BaIrZn2In [P4/mmm] by r²SCAN -> permittivity at 633 nm (ε1) 13, permittivity at 633 nm (ε2) 9.1
PdNiSe3 [P21/m, No. 11] by r²SCAN -> permittivity at 633 nm (ε1) 1.7, permittivity at 633 nm (ε2) 19
AuNiY2C [P4/mmm, No. 123] by r²SCAN -> permittivity at 633 nm (ε1) -1.6, permittivity at 633 nm (ε2) 13
Ni4Ga3Al [R3] by r²SCAN -> permittivity at 633 nm (ε1) 7.5, permittivity at 633 nm (ε2) 23
In5MgCa [P4/mmm, No. 123] by r²SCAN -> permittivity at 633 nm (ε1) -21, permittivity at 633 nm (ε2) 15
BaCa2YPt [P4/mmm] by r²SCAN -> permittivity at 633 nm (ε1) -2.3, permittivity at 633 nm (ε2) 12
HoB6 [Pm-3m, No. 221] by r²SCAN -> permittivity at 633 nm (ε1) 0.08, permittivity at 633 nm (ε2) 0.94
perovskite PdSrH3 by r²SCAN -> permittivity at 633 nm (ε1) -3.2, permittivity at 633 nm (ε2) 0.59